Calculated properties

formula	symmetry	functional	volume [A^3/atom]
HgBe3Se3Te	P3m1	PET-OMat-S (machine-learned potential)	21.5